First-principles data

[MACE-MPA-0 (machine-learned potential)] SnPb3Ge8 (Cm): volume = 28.3 Å^3/atom
[r2SCAN+SOC] Ta4Nb4NiPd3 (I4mm), pressure: 1.5 GPa: theoretical band gap E_g = 0.00 eV
[DFT-PBEsol] La3LuO6 (P3m1): lowest zone-center optical phonon frequency (negative if imaginary) = 59.09 cm⁻¹, average high-frequency dielectric constant = 4.848, orientationally averaged refractive index in the long-wavelength limit = 2.202, linear birefringence (e-ray index minus o-ray index) = -0.023
[DFT-PBEsol] SrMgAlNbO6 (F-43m) (remark: doubtful: the cell and its end members may not have kept one structure): excess enthalpy over a mechanical mixture of Fm-3m Sr2AlNbO6 and Fm-3m Mg2AlNbO6 = 8.517 meV/atom